Compound; Symmetry; Case; Theory; E(ε) − E(0) [meV/atom]; Average in-plane stress (tensile positive) [GPa]
Se₃TeZr₂; Cm, no. 8; ε_biax = +1% in the (100) plane; r²SCAN+D3(BJ); 1.909; 1.180